Al₅N₂As₃ (I4̄m2), in the unit cell of Ga₅N₂As₃
functional: PBEsol
lowest optical phonon at the zone centre (negative if imaginary): 72.50 cm⁻¹